Computed values

One H2O molecule in amorphous phase of GeSe2 (TS geometry at one supercell's bottleneck, centred 2.38 Å from the nearest atom of the empty host, with a closest H–Se contact of 2.55 Å) was studied in r²SCAN+rVV10 (remark: a learned potential made the glass), where its maximum guest harmonic frequency in the frozen-host approximation equals 3770 cm⁻¹, its 2nd highest harmonic frequency of the guest (host atoms fixed) equals 3680 cm⁻¹, its 3rd highest harmonic vibrational wavenumber of the guest in the rigid glass equals 1600 cm⁻¹, its 4th highest harmonic frequency of the guest (host atoms fixed) equals 360 cm⁻¹, its 5th highest harmonic frequency of the guest (host atoms fixed) equals 230 cm⁻¹ and its 6th highest harmonic frequency of the guest (host atoms fixed) equals 200 cm⁻¹.
Within r²SCAN+rVV10, one Ne atom in amorphous phase of Al2SiO5 (static geometry at the minimum-energy site of one simulation cell, centre 2.95 Å from the closest atom of the guest-free glass, closest contact Ne···O = 2.98 Å) (remark: a learned potential made the glass; bonds of the glass change) is found to have a maximum guest harmonic frequency in the frozen-host approximation of 70 cm⁻¹, a 2nd highest harmonic frequency of the guest (host atoms fixed) of 50 cm⁻¹ and a 3rd highest harmonic vibrational wavenumber of the guest in the rigid glass of 40 cm⁻¹.
One Kr atom in OSG network (SiCOH) of composition Si22C22O33H66 with as many CH3 groups as silicon atoms (TS geometry at one supercell's bottleneck, centred 1.68 Å from the nearest atom of the empty host, with a closest Kr–H contact of 2.78 Å) was studied in r²SCAN+rVV10 (remark: the glass is a bond-switching model; what the saddle joins is unconfirmed; the top is approximate, as no saddle converged), where its maximum guest harmonic frequency in the frozen-host approximation equals 110 cm⁻¹ and its 2nd highest harmonic frequency of the guest (host atoms fixed) equals 70 cm⁻¹.
Within r²SCAN+rVV10, one Kr atom in amorphous phase of Zr2Al2O7 (static geometry at the minimum-energy site of one simulation cell, centre 2.4 Å from the closest atom of the guest-free glass, closest contact Kr···O = 2.73 Å) (remark: a learned potential made the glass; bonds of the glass change) is found to have a maximum guest harmonic frequency in the frozen-host approximation of 180 cm⁻¹, a 2nd highest harmonic frequency of the guest (host atoms fixed) of 140 cm⁻¹ and a 3rd highest harmonic vibrational wavenumber of the guest in the rigid glass of 120 cm⁻¹.
One H2 molecule in amorphous GeO2 (at one cell's lowest site, centred 3.01 Å from the nearest atom of the undisturbed glass, closest contact H to O 2.75 Å, at rest) was studied in r²SCAN+rVV10 (remark: a learned potential made the glass), where its maximum guest harmonic frequency in the frozen-host approximation equals 4330 cm⁻¹, its 2nd highest harmonic frequency of the guest (host atoms fixed) equals 320 cm⁻¹, its 3rd highest harmonic vibrational wavenumber of the guest in the rigid glass equals 260 cm⁻¹, its 4th highest harmonic frequency of the guest (host atoms fixed) equals 210 cm⁻¹ and its 5th highest harmonic frequency of the guest (host atoms fixed) equals 130 cm⁻¹.
One Ar atom in amorphous phase of SnO2 (at one cell's bottleneck, in a ring of 5 Sn and 5 O atoms, centred 1.46 Å from the nearest atom of the undisturbed glass, closest contact Ar to O 2.46 Å, at the transition state) was studied in r²SCAN+rVV10 (remark: a learned potential made the glass; bonds of the glass change), where its maximum guest harmonic frequency in the frozen-host approximation equals 320 cm⁻¹ and its 2nd highest harmonic frequency of the guest (host atoms fixed) equals 240 cm⁻¹.